At the RPBE level, Ni replacing Al at an asymmetric grain boundary of CsCl-type NiAl (Σ = 75, boundary planes (3 -4 0) and (2 -11 10), misorientation angle 52.2°) (1.63 antisite defects per nm², lowest-energy structure found) (remark: not checked against measurements; may depend on the cell's size) shows a segregation energy averaged over the antisite atoms (from a substitutional site in bulk NiAl, negative = favourable) of -0.74 eV.